Formula & Symmetry & System & Theory & Remark & Result \\
\hline
ZnInGaO₄ & R3m, No. 160 & point defect Hf_Ga & DD-RSH-CAM & - & r_min(Hf–O), charge state q = +1 1.97 Å; Hf dopant offset from the lattice site at q = +1 0.01 Å \\
tetragonal PbTiO3 & P4mm & Hf on Pb's site & DFT-HSE06 & - & r_min(Hf–O), charge state q = +2 2.15 Å; Hf dopant offset from the lattice site at q = +2 0.26 Å; r_min(Hf–O), charge state q = +1 2.17 Å; Hf dopant offset from the lattice site at q = +1 0.26 Å \\
rutile SnO₂ & P4₂/mnm, No. 136 & point defect Hf_Sn & DFT-r2SCAN & this charge state isn't settled & r_min(Hf–O), charge state q = +1 1.98 Å; Hf dopant offset from the lattice site at q = +1 0.17 Å \\